With PBEsol+D3, we obtain for AsMgRb (space group P4/nmm) (lattice fixed to that of RbMgP) a theoretical VBM–CBM gap of 1.47 eV.
With HSE06+BSE, we obtain for K3Nb2BiO9 (space group P-3m1) an electron–hole binding energy of the lowest direct excitonic state of 0.407 eV and a refractive index at λ = 589 nm from the Bethe–Salpeter equation of 2.458.
Calculations on BaIn2MgPd2 (space group P-3m1) with HSE yield a theoretical VBM–CBM gap of 0.00 eV.
With r²SCAN, we obtain for I2Li4O (space group I4/mmm) (remark: doubtful: two programs disagree under PBEsol; without LO-TO splitting) an ω_max(Γ) of 594 cm⁻¹.